Computed values

| Compound | Space group | Theory | Density of states at the Fermi energy [per eV per atom] |
|---|---|---|---|
| Pt₆Co₂Fe | Fmmm | r2SCAN | 0.45 |
| LaZn4 | I4/mmm | r2SCAN | 0.67 |
| Th2Ni17-type Co₁₇Yb₂ | - | r2SCAN | 0.99 |
| SnLa₃Te₂ | C2/c | r2SCAN+rVV10 | 0.37 |
| ScPd6Cu | P4/mmm | r2SCAN | 0.88 |
| PdSmP | P6₃/mmc | r2SCAN | 0.31 |
| ordered In₀.₈Ga₀.₂ | P4/nbm | r2SCAN | 0.49 |
| ordered Mn₂Ga₀.₅Al₂.₅ | C2/m | r2SCAN | 0.42 |